SiO2(101) (α-cristobalite, single SiOH: 4.9 nm⁻²), C atom (in C12H14Hf; bonded to 3 C and Hf; one of 2 alike) of the adsorbed product of the step O-Hf(MeCp)2(OMe)* + H → O-Hf(MeCp)2* + MeOH (earlier: Hf(MeCp)2Me(OMe) binds at O-H and loses Me as CH4), coverage 0.61 × 10¹⁴ cm⁻² by r²SCAN ΔSCF on r²SCAN+rVV10 geometries (remark: its lab check passed, but had no case like this; the product may have lower forms) → C 1s XPS binding energy referred to the vacuum level of the surface before adsorption and calibrated to a single measured peak 290.00 eV
Nb [Im-3m], C trapped at a vacancy, C with 6 neighboring Nb, incl. vacancy formation, μ_C from diamond by PBEsol on rescaled r²SCAN geometries (remark: not checked against measurements) → E_sol (no ZPE) 1.67 eV
amorphous HfO2 with 6.7 OH per nm², (cyclopentadienyl)tris(dimethylamido)hafnium adsorbed on a full inhibitor layer of bis(dimethylamino)dimethylsilane (bound by SiMe2(NMe2)2 + H* → SiC4H12N* + C2H7N; 1.7 per nm²), less one molecule per cell,, 1.19 nm² cell by HSE06-D3(BJ)//r²SCAN+rVV10 (remark: not checked against measurements; one patch of a glass that a learned potential made) → E_ads of the molecule (negative = bound) -1.70 eV
an isolated pair of neutral Fe and Cd atoms, lowest electronic state found, classical scattering by the repulsive part of the potential, by centre-of-mass energy by scalar-relativistic ωB97M-V (remark: not checked against measurements) → diffusion cross section at 100 eV 4.33 Å², diffusion cross section at 300 eV 2.62 Å², diffusion cross section at 1000 eV 1.41 Å², diffusion cross section at 3000 eV 0.763 Å²
the aqueous cleavage of the Si-O bond of SiF-O at a corner of the cage Si4O6, whose other corners bear H (a cluster model of SiO2) by water, 3 further explicit waters, in pure water, associative path by PBE0-D3(BJ)/SMD//B3LYP-D4 (remark: this method missed its lab check; in ωB97M-V/SMD it lies below a neighboring minimum, so is no barrier from that side) → relative Gibbs energy of TS3 (Si-O scission and H transfer, 25 °C, separated reactants = 0) 13.1 kJ/mol
dicobalt hexacarbonyl tert-butylacetylene adsorbed on Si0.5Ge0.5(100)-(2×1), with one H on each dimer atom, adsorbed without dissociation, 0.41/nm² by r²SCAN+rVV10 (remark: one random arrangement of the alloy) → smallest interatomic distance between non-bonded adsorbate Co and surface H atoms 3.15 Å
WCl5 adsorbed on bare Si(100), with buckled dimers (p(2×2)), coverage 0.85 per nm², reacted: split into WCl3 (on Si) and 2 × Cl (on Si), 2 W-Cl bonds opened by ωB97M-V//r²SCAN+rVV10 (remark: the same calculation in r2SCAN+rVV10 missed its lab check; other products may be lower) → energy of reactive adsorption from the gas phase, negative for exothermic adsorption -5.00 eV
AlH2(N(CH3)3)(a) → AlH(N(CH3)3)(a) + H(a) on NiAl (110) with Al/Ni termination by r²SCAN+rVV10//rev-vdW-DF2 (remark: the same calculation in rev-vdW-DF2 missed its lab check) → reaction barrier measured from the adsorbed reactant 0.15 eV